With CCSD(T)//ωB97X-D3(BJ), we obtain for the gas-phase protolysis SiHCl(NH2)2 + NH3 → SiH(NH2)3 + HCl a reaction enthalpy at 298 K of 41.3 kJ/mol.
With PW6B95-D3(BJ)//ωB97X-D3(BJ), we obtain for the homogeneous gas-phase protolytic reaction between Ta(OH)Br4 and H2O producing Ta(OH)2Br3 and HBr (remark: the same calculation in ωB97M-V missed its lab check on transition metals' reaction enthalpies) a reaction enthalpy at 298 K of -5.6 kJ/mol.
With ωB97M-V//ωB97X-D3(BJ), we obtain for the gas-phase protolysis Pt(CH3)3Cp + PH3 → Pt(CH3)2(PH2)Cp + CH4 (remark: this method missed its lab check on transition metals' reaction enthalpies) a reaction enthalpy at 298 K of -84.3 kJ/mol, a Gibbs energy of reaction at 100 °C and 1 bar of -77.2 kJ/mol, a Gibbs energy of reaction at 200 °C and 1 bar of -75.7 kJ/mol, a Gibbs energy of reaction at 300 °C and 1 bar of -74.2 kJ/mol and a Gibbs energy of reaction at 400 °C and 1 bar of -72.8 kJ/mol.
Calculations on the homogeneous gas-phase protolytic reaction between WBr4I and HI producing WBr3I2 and HBr with PW6B95-D3(BJ)//ωB97X-D3(BJ) (remark: the same calculation in ωB97M-V missed its lab check on transition metals' reaction enthalpies; strong spin-orbit coupling is left out) yield a reaction enthalpy at 298 K of 1.0 kJ/mol.
With CCSD(T)//ωB97X-D3(BJ), we obtain for Al(CH3CH(CH3)O)(CH3)2(g) + PH3(g) → Al(CH3CH(CH3)O)(CH3)(PH2)(g) + CH4(g) a reaction enthalpy at 298 K of -48.6 kJ/mol.
Calculations on the gas-phase silylation MoI4 + Si2H6 → Mo(SiH3)I3 + SiH3I with PW6B95-D3(BJ)//ωB97X-D3(BJ) (remark: not checked against measurements) yield a reaction enthalpy at 298 K of 29.8 kJ/mol.
With PW6B95-D3(BJ)//ωB97X-D3(BJ), we obtain for the gas-phase abstraction Ti(CH3)Cl3 + OH → Ti(CH2)Cl3 + H2O (remark: the same calculation in ωB97M-V missed its lab check on transition metals' reaction enthalpies) a reaction enthalpy at 298 K of -74.5 kJ/mol.
Calculations on the homogeneous gas reaction in which MoF5 and AlH(CH3)2 swap ligands to yield MoHF4 and Al(CH3)2F with PBE0-D3(BJ)//ωB97X-D3(BJ) (remark: not checked against measurements) yield a reaction enthalpy at 298 K of -103.0 kJ/mol.
Calculations on the homogeneous gas reaction in which SiH3N(CH3)2 and SnCl4 swap ligands to yield SiH2ClN(CH3)2 and SnHCl3 with CCSD(T)//ωB97X-D3(BJ) (remark: not checked against measurements) yield a reaction enthalpy at 298 K of -41.6 kJ/mol.
With CCSD(T)//ωB97X-D3(BJ), we obtain for the formation of Y(SiCl3)Cl2 from YCl3 and SiCl2 via gas-phase insertion (remark: the same calculation in ωB97M-V missed its lab check on transition metals' reaction enthalpies; a species has a lower isomer; the bond is only partly broken in the product) a reaction enthalpy at 298 K of -83.0 kJ/mol.
Calculations on the protolytic cleavage of a ligand from GaF3 by (CH3)3CNH2 yielding Ga((CH3)3CNH)F2 and HF in the gas phase with PW6B95-D3(BJ)//ωB97X-D3(BJ) yield a reaction enthalpy at 298 K of 18.4 kJ/mol.
With ωB97M-V//ωB97X-D3(BJ), we obtain for the gas-phase protolysis Ti(NH2)CpCl2 + NH3 → Ti(NH2)2CpCl + HCl (remark: this method missed its lab check on transition metals' reaction enthalpies) a reaction enthalpy at 298 K of 89.6 kJ/mol, a Gibbs energy of reaction at 100 °C and 1 bar of 86.4 kJ/mol, a Gibbs energy of reaction at 200 °C and 1 bar of 85.5 kJ/mol, a Gibbs energy of reaction at 300 °C and 1 bar of 84.3 kJ/mol and a Gibbs energy of reaction at 400 °C and 1 bar of 83.0 kJ/mol.
With r2SCAN-D4//ωB97X-D3(BJ), we obtain for the bimolecular gas-phase abstraction step CH3 + RhH(PF3)4 → CH4 + Rh(PF3)4 (remark: the same calculation in ωB97M-V missed its lab check on transition metals' reaction enthalpies) a reaction enthalpy at 298 K of -105.6 kJ/mol.
With ωB97M-V//ωB97X-D3(BJ), we obtain for the gas-phase abstraction WH2Cp2 + Br → WHCp2 + HBr (remark: this method missed its lab check on transition metals' reaction enthalpies; strong spin-orbit coupling is left out) a reaction enthalpy at 298 K of -55.4 kJ/mol, a Gibbs energy of reaction at 100 °C and 1 bar of -67.9 kJ/mol, a Gibbs energy of reaction at 200 °C and 1 bar of -71.0 kJ/mol, a Gibbs energy of reaction at 300 °C and 1 bar of -74.2 kJ/mol and a Gibbs energy of reaction at 400 °C and 1 bar of -77.2 kJ/mol.
Calculations on the gas-phase Ir(hfac)(CO) + CH3CH2I oxidative addition yielding Ir(C2H5)(hfac)I(CO) (hfac: hexafluoroacetylacetonate) with PW6B95-D3(BJ)//ωB97X-D3(BJ) (remark: the same calculation in ωB97M-V missed its lab check on transition metals' reaction enthalpies) yield a reaction enthalpy at 298 K of -231.6 kJ/mol.
Calculations on the gas-phase abstraction Pt(CH3)3Cp + O → Pt(CH2)(CH3)2Cp + OH with PBE0-D3(BJ)//ωB97X-D3(BJ) (remark: the same calculation in ωB97M-V missed its lab check on transition metals' reaction enthalpies) yield a reaction enthalpy at 298 K of -20.1 kJ/mol.
Calculations on the gas-phase activation of HBr by Ir(acac)(CO)2 to give the oxidative-addition product IrH(acac)Br(CO)2 (acac: acetylacetonate) with PW6B95-D3(BJ)//ωB97X-D3(BJ) (remark: the same calculation in ωB97M-V missed its lab check on transition metals' reaction enthalpies; the path may end in a higher isomer of the product) yield a reaction enthalpy at 298 K of -52.1 kJ/mol.
Calculations on the gas-phase protolysis Cu(iPr-amd) + H2O2 → Cu(OOH) + HiPr-amd (HiPr-amd: N,N'-diisopropylacetamidine, iPr-amd: N,N'-diisopropylacetamidinate) with PW6B95-D3(BJ)//ωB97X-D3(BJ) (remark: the same calculation in ωB97M-V missed its lab check on transition metals' reaction enthalpies) yield a reaction enthalpy at 298 K of 45.6 kJ/mol.
With PBE0-D3(BJ)//ωB97X-D3(BJ), we obtain for the homogeneous gas-phase protolytic reaction between W(NH2)3Br2 and NH3 producing W(NH2)4Br and HBr (remark: the same calculation in ωB97M-V missed its lab check on transition metals' reaction enthalpies; strong spin-orbit coupling is left out) a reaction enthalpy at 298 K of 70.9 kJ/mol.
Calculations on the bimolecular oxidative-addition reaction between Rh(CH2CHCH2)(CO)2(g) and N2H4(g) producing Rh(CH2CHCH2)(NH2)2(CO)2(g) with ωB97M-V//ωB97X-D3(BJ) (remark: this method missed its lab check on transition metals' reaction enthalpies; a species has a lower, rearranged form) yield a reaction enthalpy at 298 K of 39.3 kJ/mol, a Gibbs energy of reaction at 100 °C and 1 bar of 100.7 kJ/mol, a Gibbs energy of reaction at 200 °C and 1 bar of 116.7 kJ/mol, a Gibbs energy of reaction at 300 °C and 1 bar of 132.2 kJ/mol and a Gibbs energy of reaction at 400 °C and 1 bar of 147.4 kJ/mol.
Calculations on Pt(CH2CHCH2)2 + N2O → PtO(CH2CHCH2)2 + N2 (O transfer, gas phase) with r2SCAN-D4//ωB97X-D3(BJ) (remark: the same calculation in ωB97M-V missed its lab check on transition metals' reaction enthalpies; a species has a lower, rearranged form) yield a reaction enthalpy at 298 K of 0.9 kJ/mol.
With ωB97M-V//ωB97X-D3(BJ), we obtain for the homogeneous gas-phase protolytic reaction between SiHClI2 and HCl producing SiCl2I2 and H2 a reaction enthalpy at 298 K of -74.5 kJ/mol, a Gibbs energy of reaction at 100 °C and 1 bar of -61.8 kJ/mol, a Gibbs energy of reaction at 200 °C and 1 bar of -58.7 kJ/mol, a Gibbs energy of reaction at 300 °C and 1 bar of -55.7 kJ/mol and a Gibbs energy of reaction at 400 °C and 1 bar of -52.9 kJ/mol.
With PBE0-D3(BJ)//ωB97X-D3(BJ), we obtain for the gas-phase ligand exchange Al(CH3CH(CH3)O)(CH3)2 + SiCl(CH3)3 → Al(CH3)2Cl + Si(CH3)3(OCH(CH3)2) (remark: not checked against measurements) a reaction enthalpy at 298 K of -21.6 kJ/mol.
With PBE0-D3(BJ)//ωB97X-D3(BJ), we obtain for the gas-phase protolysis B(CH3)3 + CH3C(O)OH → B(CH3)2(OC(CH3)(O)) + CH4 a reaction enthalpy at 298 K of -104.4 kJ/mol.